First-principles data

Within r2SCAN+rVV10, rhombohedral Sr5Ca3Te8 (R-3m) is found to have a minimum Ca–Te interatomic distance of 3.22 angstrom and a minimum Sr–Te interatomic distance of 3.28 angstrom.

Within r2SCAN+rVV10, CsK2InAs2 (Ibam) is found to have a minimum In–As interatomic distance of 2.73 angstrom, a minimum K–As interatomic distance of 3.29 angstrom and a shortest Cs–Cs bond length of 3.56 angstrom.

monoclinic Rb2PbPuS4 (P2/m) was studied in r2SCAN+rVV10, where its minimum Pu–S interatomic distance equals 2.67 angstrom, its minimum Pb–S interatomic distance equals 2.95 angstrom and its minimum Rb–S interatomic distance equals 3.24 angstrom.

tetragonal PrPd2As2 (I4/mmm) was studied in r²SCAN, where its shortest As–As bond length equals 2.51 angstrom, its minimum Pd–As interatomic distance equals 2.54 angstrom and its minimum Pr–As interatomic distance equals 3.29 angstrom.